Simulation summary

## gas-phase reaction Zr(NMe2)4(py) → Zr(NMe2)4 + pyridine, py: pyridine
a collision-limit estimate on ωB97M(2)//PBE0-D3(BJ) results
remark: not checked against measurements
log10 of the upper limit to the high-pressure-limit rate constant (s⁻¹) at 200 °C: 12.6

## diamond cubic silicon in Fd-3m, No. 227, N_Si-Ge_Si, q = 0, C3v
r²SCAN results
average distance between the defect N and its 3 neighbouring Si atoms in a supercell of 64 lattice sites sampled at a single k-point: 1.856 angstrom
total magnetic moment (spin contribution): 1 μ_B

## AlCu3 in Pmmn, No. 59, stoichiometric, a < b
r2SCAN + transition-state theory with r2SCAN vibrations results
remark: this method missed its lab check on diffusion in compounds; leaves out a mechanism that could be faster; a lower path may exist
activation energy for net-transport (not tracer) diffusion of Cu along the a axis at 300 °C: 1.92 eV
log₁₀ of the a-axis Cu diffusivity for net mass transport (not the tracer diffusivity) in cm²/s at 100 °C: -27.5
log₁₀ of the a-axis Cu diffusivity for net mass transport (not the tracer diffusivity) in cm²/s at 300 °C: -18.4
log₁₀ of the a-axis Cu diffusivity for net mass transport (not the tracer diffusivity) in cm²/s at 400 °C: -15.9
pre-exponential factor of the net-transport (not tracer) diffusion coefficient of Cu along a: 0.03 cm²/s
activation volume ΔV* of the net-transport diffusion coefficient of Cu along a (not the tracer coefficient): 0.85 atomic volumes

## the aqueous cleavage of the Si-Si bond of SiH(SiH3)(OH)-SiH3 (a cluster model of silicon) by H3PO4, 3 further explicit waters, etchant at 1 mol/L, direct path with no adduct
ωB97M-V/SMD//B3LYP-D4 results
remark: this method missed its lab check
ΔE_elec of the reactant complex vs. separated reactants: -39.3 kJ/mol
electronic energy of the transition state relative to the separated reactants (Si-O forms, Si-Si breaks and 2 H transfers): 41.2 kJ/mol
electronic energy of the product complex relative to the isolated reactants: -135.7 kJ/mol

## sinoite (disilicon dinitride oxide), Va_Si-O_N, net charge -3 e
r²SCAN results
remark: such values missed their lab check; the frozen core may make Si's shifts 10 to 20% too large
Si 2p binding energy shift relative to defect-free bulk in the initial-state approximation (single atom 0.8 Å from the defect centre): -1.41 eV
Si 2p binding energy shift relative to defect-free bulk in the initial-state approximation (single atom 2.5 Å from the defect centre): -1.70 eV
Si 2p binding energy shift relative to defect-free bulk in the initial-state approximation (single atom 2.9 Å from the defect centre): -2.78 eV
Si 2p binding energy shift relative to defect-free bulk in the initial-state approximation (single atom 3.4 Å from the defect centre): -1.51 eV
Si 2p binding energy shift relative to defect-free bulk in the initial-state approximation (single atom 3.6 Å from the defect centre): -1.36 eV
Si 2p binding energy shift relative to defect-free bulk in the initial-state approximation (single atom 3.7 Å from the defect centre): -2.67 eV

## (0001)-oriented α-quartz (SiO2) with 9.7 × 10¹⁴ geminal surface hydroxyls per cm², etch step (*O)2SiF(OH) + HCl(g) → (*O)2SiClF + H2O(g) (HCl replacing OH), cell area 1.44 nm²
RPBE//r2SCAN+rVV10 results
remark: not checked against measurements
adsorption energy ΔE_ads of the unreacted species (more negative = more strongly bound): -0.02 eV
reaction energy from separated reactants to separated products: 0.67 eV
E(adsorbed products) − E(separated reactants): 0.52 eV
E_des of the gaseous product: 0.16 eV

## molybdenum at the coincidence-lattice interface of rhodium (111) with the (0001) face of β-phase Si3N4, 1.56 nm² of interface per solute atom, surface cell ratio 25:3, relative rotation 30°, residual Si3N4 strain 2% / 2%
r²SCAN results
remark: not checked against measurements; an idealized interface, with no sites tried inside the Si3N4
min E_seg vs. substitutional solute in bulk Rh (E_seg < 0: segregation favored): -0.23 eV

## Rh_4 cluster on Ru(0001) with a 1/4 ML (2×2) O overlayer in hcp hollow sites, not reacted with the substrate
RPBE results
remark: the same calculation in r2SCAN+rVV10 missed its lab check; a larger cell may hold a lower, longer shape; rests on an intact structure that is metastable against reacting with the surface
energy of the heaped or upright form less the flat-lying form: 0.46 eV

## low-density amorphous InGaZnO4 (4.75 g/cm³), In atom (with a share of the trapped electrons; neighbours O at 2.15, 2.19 and 2.33 Å; nearest metal In at 2.87 Å; 2.96 Å from the defect) at an O vacancy holding one H (charge -1; as H on metal; the missing O was bonded to 2 In, 1 Ga and 1 Zn; nearest metals Ga at 1.7 Å, Zn at 2.6 Å, In at 2.6 Å, In at 3.0 Å and Zn at 3.4 Å)
r²SCAN results
remark: not checked against measurements; a learned potential made the glass; it may ionize in a larger cell; metals trap two of the electrons, and in HSE06 such forms are almost never as stable as charge +1; includes a lasting rearrangement of the glass; without the cell's charged background, about 0.2 eV higher per unit of positive charge; with the core hole its sign may differ
initial-state ΔBE(In 1s) vs. the In mean in the defect-free film: 0.05 eV
ΔE_B(In 1s, initial state) with respect to the same site in the defect-free cell: -0.36 eV

## dissociation of adsorbed CH2CCHCCH2 into adsorbed CH2CCHCCH and H on Mo(111)
rev-vdW-DF2 results
remark: this method missed its lab check
activation energy (E_a) relative to the adsorbed reactant state: 0.34 eV

## gas-phase reaction Hf(OiPr)4 + HF → HfF(OiPr)3 + iPrOH
transition-state theory on ωB97M(2)//PBE0-D3(BJ) results
remark: not checked against measurements; the saddle lies below the separated products; the reactants first form a complex; the barrier from the reactants' complex may be much higher
log10(k_obs/s⁻¹) under pseudo-first-order conditions, 100 Pa co-reactant, 200 °C: 5.7
log10(k_obs/s⁻¹) under pseudo-first-order conditions, 100 Pa co-reactant, 300 °C: 4.9
log10(k_obs/s⁻¹) under pseudo-first-order conditions, 100 Pa co-reactant, 400 °C: 4.4

## bare Cu(111) versus methylated amorphous SiO2 (a model of SiOCH), with 2.8 Si-CH3 and 1.4 OH per nm², initial uptake of bis(ethylcyclopentadienyl)ruthenium after the inhibitor 1,3-dimethylimidazol-2-ylidene (100 Pa; a layer with a one-molecule gap in each cell wherever it stays), precursor at 10 Pa
transition-state theory on rev-vdW-DF2//r2SCAN+rVV10 (no better than guessing on published processes) results
remark: this method missed its lab check on sticking probabilities; first steps on ideal surfaces, not a film's selectivity; one patch of a glass that a learned potential made; the slab may have a lower form; this approach missed its lab check on selectivity; uptake on Cu(111) is rough; uptake on SiOCH may be too high
log10 of the uptake rate ratio of Cu(111) to SiOCH at 250 °C: 4.0
log10 of the uptake rate ratio of Cu(111) to SiOCH at 350 °C: 2.8

## gas-phase dissociative electron attachment e⁻ + InMe(SiMe3) → InMe⁻ + SiMe3
B2GP-PLYP-D3(BJ)//ωB97X-D3(BJ) results
remark: not checked against measurements
0 K thermochemical threshold energy: 0.97 eV

## hydroxylated wurtzite ZnO(10-10), with 3.0 terminal OH, 3.0 bridging OH and 3.0 H2O per nm², reaction O-H* + Hf(NEtMe)4 → O-Hf(NEtMe)3* + HNEtMe (first ligand exchange), 1.34 nm² cell
r2SCAN+rVV10 results
zero-point energy correction to the activation energy from the adsorbed state: -0.07 eV
ZPE correction to the apparent activation barrier, measured from the separated reactants: -0.08 eV
zero-point vibrational energy (ZPVE) correction to the adsorption energy of the reactant before it reacts: 0.00 eV
change in zero-point energy from the separated reactants to the separated products: 0.03 eV

## Ir(cyclo[C(CHCH3)CHCHCHCH]) adsorbed on Ir(111) precovered with 5.8 O per nm², supercell area of 1.03 nm²
rev-vdW-DF2 results
remark: this method missed its lab check on clean surfaces
energy of formation from Ir(s), CH4(g) and H2(g): 6.95 eV
change in E_ads with respect to the pristine surface (positive = less strongly bound): 0.49 eV

## hydroxyl-covered (0001) face of alpha-Al2O3 bearing 15.3 bridged OH groups per square nanometre, surface O atom (bonded to H and 2 Al, and to Ga of the adsorbate; donating 2 H bonds to O; 0.1 Å above the adsorbate-free surface's top heavy atom) beside the adsorbed product of the step O-H* + GaMe3 → O-GaMe2* + CH4, at a coverage of 0.73/nm²
r2SCAN+rVV10 results
remark: the product may have lower forms
length of the O–H bond: 0.98 angstrom
smallest bond length d(O–Al): 1.87 angstrom
max. O-Al bond distance: 2.14 angstrom
length of the O-Ga bond to the adsorbed species: 2.06 angstrom
minimum hydrogen–acceptor distance in hydrogen bonds donated to oxygen: 1.94 angstrom

## wurtzite-type Ga0.75Sc0.25N with gadolinium substituted on 16.7% of the cation sites, zero stress, one Ga28Sc12Gd8N48 special quasirandom structure (SQS)
r2SCAN+rVV10 results
unit-cell volume per cation site: 26.09 Å³
c/a ratio: 1.540
average internal cell parameter u, in units of c: 0.3934

## extra zinc atom in porous organosilicate glass (SiCOH) with a 2:3 methyl-to-Si ratio, defect charge 0, ensemble average over cells
HSE06 on r2SCAN geometries results
remark: not checked against measurements; the glass is a bond-switching model
effective migration barrier over 10 Å, measured from the lowest site: 0.04 eV

## bare TiN(100) compared with a-Si3N4 terminated by 4.3 NH2 and 4.3 NH groups per nm², initial uptake of tricarbonyl(trimethylenemethane)ruthenium after the inhibitor trichloro(propyl)silane (100 Pa; a layer with a one-molecule gap in each cell wherever it stays), precursor gas at 10 Pa
transition-state theory on optB88-vdW//r2SCAN+rVV10 (no better than guessing on published processes) results
remark: r2SCAN+rVV10 missed its lab check on sticking probabilities; first steps on ideal surfaces, not a film's selectivity; one patch of a glass that a learned potential made; the limits are for a further step that takes 1 s or no time; the slab has a lower form; this approach missed its lab check on selectivity; uptake on Si3N4 is rough; uptake on TiN(100) is rough
lower limit of log10 of the uptake rate on TiN(100) over that on Si3N4 at 150 °C: 9.2
lower limit of log10 of the uptake rate on TiN(100) over that on Si3N4 at 250 °C: 4.9
lower limit of log10 of the uptake rate on TiN(100) over that on Si3N4 at 350 °C: 2.0
upper end of the estimated range of log10 of the TiN(100)-to-Si3N4 uptake rate ratio at 150 °C: 20.3
upper end of the estimated range of log10 of the TiN(100)-to-Si3N4 uptake rate ratio at 250 °C: 13.9
upper end of the estimated range of log10 of the TiN(100)-to-Si3N4 uptake rate ratio at 350 °C: 11.3

## clean RuAl(110), C atom (in C6H18N3Sn; bonded to 3 H and N; C-N 1.47 Å) of reacted Sn(NMe2)4 (split into C6H18N3Sn (on Al and Ru) and C2H6N (on Al and Ru)), at a coverage of 1.00/nm²
RPBE ΔSCF on r2SCAN+rVV10 geometries results
remark: not checked against measurements; other products may be lower
C 1s core-electron binding energy shift (ΔCEBE) relative to C attached to 3 H and one N in gaseous TDMASn, corrected by adding the work function of the surface without adsorbates: -1.16 eV

## a bilayer of PtSSe (S-Pt-Se from the bottom) on H-MoTe2 in AbA BcA stacking, sites lettered from the bottom, anions in capitals, strained to a common lattice
optB86b-vdW results
remark: not checked against measurements; sensitive to the choice of valence shells
vdW gap d_vdW (atomic plane to atomic plane): 2.954 angstrom

## β-silicon nitride, O_i-Al_Si, charge +1, spin 1, about C1 symmetry, nucleus: N with 2 Si at 1.73 to 1.75 Å and 1 Al at 1.83 Å, 3.0 Å from the atom with the most spin
HSE results
isotropic part of the nitrogen-14 hyperfine tensor: 9.23 MHz
dipolar hyperfine coupling T of ¹⁴N (A∥ = A_iso + 2T): 11.4 MHz
local spin population from Voronoi analysis: 0.447 electrons
integrated s spin density inside the atomic PAW sphere: 0.012 electrons
local p-channel spin population (PAW-sphere projection): 0.310 electrons

## gas-phase reaction Ru(CH2CHCHCH2)(PhEt) → Ru(CH2CHCHCH2) + PhEt, PhEt: ethylbenzene
a collision-limit estimate on r2SCAN-D4//PBE0-D3(BJ) with Lindemann falloff results
remark: not checked against measurements
lg(k_upper / s⁻¹) at 300 °C, 100 Pa of N2: -8.4

## gas-phase reaction W(NtBu)2(OiPr)2 → W(NtBu)2(OH)(OiPr) + propene
transition-state theory on ωB97M-V//PBE0-D3(BJ) results
remark: not checked against measurements
log10 k_uni (s⁻¹) in the high-pressure limit at 200 °C: -13.5
log10 k_uni (s⁻¹) in the high-pressure limit at 300 °C: -8.7
log10 k_uni (s⁻¹) in the high-pressure limit at 400 °C: -5.3